First-principles data

## Cs2UBr5Cl in I4mm
r2SCAN+U results
barycentre of the filled part of the Br 4p band referenced to the valence band edge Ev: -1.92 eV
Cl 3p electron count per atom (filled states): 5.4
barycentre of the filled part of the Cl 3p band referenced to the valence band edge Ev: -2.61 eV

## CaGa2Te4 in I-4
r2SCAN+rVV10 results
barycentre of the filled part of the Te 5p band referenced to the valence band edge Ev: -1.73 eV